| crystal | space group | system | theory | remark | result |
|---|---|---|---|---|---|
| Nb2FeGa3 | P63/mmc, No. 194 | (10-10) facet, 8.7-Å-thick slab | HISS | doubtful | max. atomic spin moment ms 2.782 Bohr magnetons |
| Ba2CaTaO6 | C2/m, No. 12 | - | WC | doubtful: it includes the strain energy of another functional's geometry | formation energy per atom -3.00 eV atom⁻¹ |
| La2NiAu2 | C2/m, No. 12 | (001) facet, 10.5-Å-thick slab | vdW-DF3-opt2 | doubtful: it includes the strain energy of another functional's geometry | surface energy γ 0.99 J/m^2 |
| rock-salt SnSe | Fm-3m | As substituting for Se, 1 in 16 | r2SCAN | - | cell parameter a 6.000 Å; mean distance between the dopant and its 6 nearest neighbours 2.917 Å; relative change in volume per atom -1.089 % |
| YSc2Ni3 | - | film with its surfaces parallel to the (110) planes, roughly 9 Å in thickness, outermost Sc sites occupied by Hf | HSE06 | - | average DOS within approximately ±0.2 eV of the Fermi level 0.559 states/eV per atom |
| CaRuO3 | P6322 | Y substituting for Ca, 1 in 6 | TPSS | doubtful: it includes the strain energy of another functional's geometry | substitution energy E_sub -1.84 eV |
| Pd2ZnIn | P4/mmm | neutral In vacancy, 32-atom cell, from the pure elements | PBEsol | - | E_form 1.23 eV |
| Pb3Sn3SeTe5 | P2/m, No. 10 | neutral tin vacancy (VSn) (next to 1 Se and 5 Te), 24-atom supercell, elemental reference states | LDA | - | E_form 0.92 eV |